First-principles data

We ran PBE0@PBE on an isolated sheet of tungsten(IV) sulfide (uniaxially strained by +3% along a shortest lattice vector) and found that its ionization energy is 6.29 eV.
When SnSSe (P-6m2, hexagonal) is calculated with PBE+D3(BJ), the density is 5.563 g/cm³, the mean distance to the nearest neighbour is 2.726 Å, the lattice constant a is 3.722 Å, the lattice constant c is 11.43 Å and the mean distance from the Sn site to its 6 nearest neighbours is 2.726 Å.